Simulation summary

Formula	Symmetry	Theory	Result
Co5Pd3	P3m1	DFT-HSE06	computed electronic band gap 0.00 eV
TaIrO4	C2/m	r2SCAN+D3(BJ)-ATM	directional harmonic mean hole mass ⟨1/m_h*⟩⁻¹ 0.657 m_0